formula & symmetry & theory & remark & E_mix (ref. Rb4HCl3 and Rb4HI3, both Cmmm) [meV/atom] \\
\hline
Rb4HI2Cl & Cmmm & DFT (PBEsol) & doubtful: the cell and its end members may not have kept one structure & 38.16 \\
Rb4HICl2 & Cmmm & DFT (PBEsol) & doubtful: the cell and its end members may not have kept one structure & 2.833 \\